Simulation summary

r²SCAN, on the structure from r²SCANh, of the electrons alone, at long wavelengths predicts that CdInGeSb3 (P21) has a refractive index in r2SCAN of 3.695 and a birefringence in r2SCAN of 0.097.

r²SCAN, on the structure from HSEsol, of the electrons alone, at long wavelengths gives Ga4GeSe4 (Pa-3) a refractive index in r2SCAN of 2.972 and a birefringence in r2SCAN of 0.000.